## Hf4MoPd3 [P4/mmm], (110) surface, 4.6 Å film
r2SCAN meta-GGA results
density of states within about 0.2 eV of the Fermi level: 0.992 states/eV per atom

## SrLa2Sn2 [P4/mbm]
DFT (PBEsol) results
density of states within about 0.2 eV of the Fermi level: 0.782 states/eV per atom

## Ta2NbP3, slab model of the (10-10) surface, about 10 Å thick ({11-20} on the underlying hexagonal axes)
optB88-vdW results
density of states within about 0.2 eV of the Fermi level: 0.489 states/eV per atom

## Y2Rh3Si [P63/mmc], (10-10) surface, 9.5 Å film
DFT (PBEsol) results
density of states within about 0.2 eV of the Fermi level: 0.705 states/eV per atom

## MgPd3Cu2, slab model of the (10-10) surface, about 7 Å thick ({211} on the underlying cubic axes), with Au for the outermost Cu
HSE06 hybrid DFT results
density of states within about 0.2 eV of the Fermi level: 0.213 states/eV per atom

## SrAuCuGe2 [I-4m2], (100) surface, 10.9 Å film
PBEsol+SOC results
remark: doubtful
density of states within about 0.2 eV of the Fermi level: 0.492 states/eV per atom

## Ti3Pd4 [I4/mmm]
HSE06 hybrid DFT results
density of states within about 0.2 eV of the Fermi level: 0.604 states/eV per atom

## Ti5WZn2 [I4/mmm], (100) surface, 6.8 Å film
r2SCAN meta-GGA results
density of states within about 0.2 eV of the Fermi level: 1.437 states/eV per atom

## Co2PdSi2 [P4/mbm], (100) surface, 13.2 Å film
vdW-DF-C09 results
density of states within about 0.2 eV of the Fermi level: 0.657 states/eV per atom

## Cu2P [Fm-3m], (111) surface, 12.5 Å film
r2SCAN meta-GGA results
density of states within about 0.2 eV of the Fermi level: 0.429 states/eV per atom

## Cu2TiTe3 [P21/m], atomically thin sheet, 1 layer
DFT-LDA results
density of states within about 0.2 eV of the Fermi level: 0.250 states/eV per atom

## Y3Pd2Zn [P-3m1], (10-10) surface, 4.3 Å film
DFT (PBEsol) results
density of states within about 0.2 eV of the Fermi level: 0.860 states/eV per atom

## MgAgBi [F-43m]
r²SCAN+SOC results
density of states within about 0.2 eV of the Fermi level: 0.164 states/eV per atom
mean Fermi velocity: 7.761 10⁵ m/s

## Ir2Co [I4/mmm]
DFT (PBEsol) results
density of states within about 0.2 eV of the Fermi level: 1.151 states/eV per atom
mean Fermi velocity: 4.576 10⁵ m/s
spin polarisation near the Fermi level: -7.60 %
largest spin moment on one atom: 1.161 μB

## TiTaMn, (110) film, about 11 Å thick
DFT (PBEsol) results
density of states within about 0.2 eV of the Fermi level: 0.824 states/eV per atom

## Mg4AuZn3 [R-3m]
HSE03 results
density of states within about 0.2 eV of the Fermi level: 0.269 states/eV per atom